DFT results

According to r2SCAN+rVV10, Cu2HgI3Cl in Cm has a theoretical band gap of 0.57 eV.
At the r²SCAN level, Ta6Zn7 in R-3m shows a bulk modulus B_0 of 180 GPa.
At the r²SCAN level, Ga2OsO6 in P42/mnm shows a ΔH_f of -1.59 eV per atom.
At the r2SCAN+rVV10 shifted to the HSE06 gap level, Na2BaGeTe4 in I-42m shows a n_∞ of 2.68, a clamped-ion dielectric permittivity ε(∞) of 7.20, a n(589 nm) of 3.13, an optical anisotropy Δn in the long-wavelength limit of 0.013, a birefringence at a wavelength of 589 nm of 0.042 and a direct-transition absorption onset at α = 1 × 10⁴ cm⁻¹ of 1.85 eV.
According to r2SCAN+U, SrCrF5 in P212121 has a mean atomic volume of 13.2 Å³/atom.
At the r2SCAN shifted to the HSE06 gap level, PbBiO2I (lead bismuth oxyiodide) in Cmcm shows a refractive index along the a axis at 589 nm of 2.63, an index of refraction along b at a wavelength of 589 nm of 2.50 and a refractive index along the c axis at 589 nm of 2.64.
According to r²SCAN, CuInSeS in R3m has an interband ε_2 at 0.5 eV of 5.0, an interband ε_2 at 0.75 eV of 3.3, an interband ε_2 at 1 eV of 3.4, an interband ε_2 at 1.25 eV of 3.7, an interband ε_2 at 1.5 eV of 4.5 and an interband ε_2 at 2 eV of 3.8.
At the HSE06 level, Tl2OsCl4F2 in C2/m shows a theoretical band gap of 2.07 eV.